Computed values

When KEuCu<sub>2</sub>Te<sub>4</sub> in P4mm is calculated with r2SCAN, the maximum on-site magnetic moment is 6.84 Bohr magnetons, the magnetisation μ<sub>0M</sub> is 0.36 T, the absolute DOS spin polarization at E<sub>F</sub> is 79 % and the energy by which FM order is favored over the best competing order is 0.0 meV per magnetic atom.

When CrOF<sub>2</sub> in P3<sub>1</sub>12 is calculated with PBE, the maximum on-site magnetic moment is 1.39 Bohr magnetons, the magnetisation μ<sub>0M</sub> is 0.00 T and the energy by which FM order is favored over the best competing order is -27 meV per magnetic atom.

We ran PBE on LaCr<sub>2</sub>Ge<sub>2</sub> in I4/mmm and found that its maximum on-site magnetic moment is 2.62 Bohr magnetons, its magnetisation μ<sub>0M</sub> is 0.00 T, its absolute DOS spin polarization at E<sub>F</sub> is 0.0 % and its energy by which FM order is favored over the best competing order is -217 meV per magnetic atom.

We ran r2SCAN+U+rVV10 on MnTi<sub>2</sub>Br<sub>8</sub> in C2/m and found that its maximum on-site magnetic moment is 4.53 Bohr magnetons, its magnetisation μ<sub>0M</sub> is 0.00 T and its energy by which FM order is favored over the best competing order is -1 meV per magnetic atom.

When Fe<sub>4</sub>BN<sub>4</sub> in I-4 is calculated with r2SCAN, the maximum on-site magnetic moment is 2.84 Bohr magnetons, the magnetisation μ<sub>0M</sub> is 0.00 T, the absolute DOS spin polarization at E<sub>F</sub> is 0.0 % and the energy by which FM order is favored over the best competing order is -258 meV per magnetic atom.

When PbCoCl<sub>4</sub> in I-42d is calculated with r2SCAN+U+rVV10, the maximum on-site magnetic moment is 2.58 Bohr magnetons, the magnetisation μ<sub>0M</sub> is 0.00 T and the energy by which FM order is favored over the best competing order is -1 meV per magnetic atom.

We ran r2SCAN+U on Cs<sub>3</sub>CoFeO<sub>5</sub> in Cmcm and found that its maximum on-site magnetic moment is 3.58 Bohr magnetons, its magnetisation μ<sub>0M</sub> is 0.00 T and its energy by which FM order is favored over the best competing order is -369 meV per magnetic atom.

We ran r2SCAN+U on LiFe2(PO4)2 in Cm and found that its maximum on-site magnetic moment is 3.96 Bohr magnetons, its magnetisation μ<sub>0M</sub> is 0.00 T and its energy by which FM order is favored over the best competing order is -12 meV per magnetic atom.